DFT results

[transition-state theory on HSE06-D3(BJ)//r2SCAN+rVV10] a-HfO2 with an OH site density of 6.7 sites/nm², tetraisopropoxohafnium adsorbed on a full inhibitor layer of aniline (bound by aniline + OH* → C6H6N* + H2O; 4.2 per nm²), 1.19 nm² cell (remark: not checked against measurements; crowded by its periodic images; one patch of a glass that a learned potential made; with estimated vibrations): Arrhenius activation energy for molecular desorption (250 °C) = 0.94 eV, log10 of the first-order rate constant for molecular desorption in s⁻¹ at 150 °C = 8.7, log10 of the first-order rate constant for molecular desorption in s⁻¹ at 250 °C = 10.9, log10 of the first-order rate constant for molecular desorption in s⁻¹ at 350 °C = 12.3